crystal & symmetry & case & functional & computed E$_{g}$ [eV] \\
\hline
ZrSnS4 & Imma & - & mBJ & 1.1 \\
CuPdHf(110) surface & I4mm & 9.5 Å thick film & BEEF-vdW & 0.0 \\
CuLi$_{2}$SbS$_{4}$ & Pc & - & HSE06 hybrid DFT & 2.1 \\
Ni$_{3}$Ba(11$\bar{2}$0) surface & R$\bar{3}$m & 10.2 Å thick film & HISS & 0.0 \\
Pb$_{4}$Si$_{4}$Ge$_{5}$C$_{3}$ & Imm2 & - & WC & 0.0 \\
Mo$_{3}$TaSe$_{2}$S$_{4}$Te$_{2}$ & Cm & - & DFT-LDA & 0.0 \\
CdCuCsSeS & C2/m & - & HSE06 hybrid DFT & 2.9 \\
IrRhZn4Si2 & P-6m2 & - & HISS & 0.0 \\
CuLuO$_{3}$(100) surface & Pnma & 6.1 Å thick film & HSE06 hybrid DFT & 1.8 \\
Pt$_{3}$Ti$_{5}$ & Cmmm & - & DFT (PBEsol) & 0.0 \\
SnAg$_{2}$Ba$_{2}$ & C2/c & - & HSE06 hybrid DFT & 0.0 \\
WLiNa$_{3}$O$_{5}$(100) surface & P$\bar{1}$ & 10.4 Å thick film & N12-SX & 3.3 \\